1. Ti5V3C4 (Cm), neutral Va_C (site 1 of 4), 36-atom supercell, elemental reference states: r2SCAN formation energy E_f 2.87 eV
2. indium disilicate (C2/m), Hg_In, 1 out of 6: GAM (remark: doubtful: it includes the strain energy of another functional's geometry) ΔE_sub 4.91 eV
3. (11-20) ordered Sn0.2Ge0.8S0.4Te0.6 surface (R3m), 8.1 Å slab: r2SCAN surface energy per unit area 0.20 J/m^2
4. Ta4GaC3 (P63/mmc), N substituting for C (site 1 of 2), 16.7% N: vdW-DF-C09 density of states within about 0.4 eV of the Fermi energy 0.311 states/eV per atom
5. LiLa2FeO6 (R-3), Zr_La, 1 out of 8: PBEsol (remark: not the ground state) net spin magnetization integrated over the cell 11 μ_B, maximum site-projected spin moment 2.081 μ_B
6. Hf2TaS5Te (P3m1), neutral Hf_Ta, 36-atom supercell, elemental reference states: vdW-DF3-opt1 (remark: doubtful: it includes the strain energy of another functional's geometry) formation energy E_f -1.88 eV
7. (110) Ta5Mn4Fe surface (P4/mmm), 4.3 Å slab: PBEsol (remark: doubtful) near-E_F spin polarization -21.32 %
8. GdCrO3 (Pnma), (001) surface, 10.5 Å film: HSE06 (remark: not the ground state) electron affinity χ 2.49 eV
9. WC-type niobium nitride: WC calculated band gap 0.00 eV [expt.: NbN (δ, cubic, Fm-3m): band gap = 0 eV (a metal, no gap)]
10. MnBiS2Cl (Pnma): HSE06 (remark: not the ground state) maximum site-projected spin moment 4.598 μ_B
11. (110) CdSiN2 surface (I-42d), 6.7 Å slab: HSE06 calculated band gap 2.46 eV
12. Cd6S4SeTe (P1), In_Cd (next to 2 S, 1 Se and 1 Te), 1 out of 12: AM05 (remark: doubtful: it includes the strain energy of another functional's geometry) ΔE_sub 0.70 eV
13. Ca4GeP (P4/mmm), Sc substituting for Ca, 1 in 16: HSE06 density of states within about 0.4 eV of the Fermi energy 0.353 states/eV per atom
14. hexagonal barium titanate (P63/mmc), P_O (site 1 of 2), 1 out of 18: SevenNet-l3i5 (machine-learned potential) ΔE_sub 6.12 eV
15. TaSnSe4 (C2/m), two-dimensional (2D) nanosheet, 3-layer: rVV10 calculated band gap 0.00 eV
16. (0001) Cu2Sn3 surface (P63/mmc), 6.3 Å slab: PBEsol calculated band gap 0.00 eV
17. Ta5Nb3N6 (C2/m): PET-OMat-S (machine-learned potential) bulk modulus B 286 GPa
18. YScPt2 (Fm-3m), Mn substituting for Sc, 1 in 8: HSE06 (remark: doubtful: it includes the strain energy of another functional's geometry) ΔE_sub 1.01 eV
19. Cs2Ni3Te4 (Fmmm), (110) surface, 8.5 Å film: r2SCAN surface energy per unit area 0.59 J/m^2
20. (100) Ta2Pd surface (Fmmm), 12.7 Å slab: PBEsol density of states within about 0.2 eV of the Fermi energy 0.893 states/eV per atom
21. (100) V4Co5 surface (I4/mmm), 7.6 Å slab: PBEsol surface energy per unit area 3.41 J/m^2
22. Co2HfSi2 (I4/mmm), Y_Hf, 1 out of 5: r2SCAN density of states within about 0.4 eV of the Fermi energy 0.488 states/eV per atom
23. beta-BiI (C2/m), neutral I vacancy (site 1 of 2), 24-atom cell: r2SCAN+D3(BJ) average displacement of first-nearest-neighbor atoms away from the defect site -0.221 Å, largest displacement magnitude among host-lattice atoms 0.321 Å
24. Fe3PtPd2 (Pmmm): BEEF-vdW density of states within about 0.2 eV of the Fermi energy 0.619 states/eV per atom, near-E_F spin polarization -52.65 %, maximum site-projected spin moment 2.941 μ_B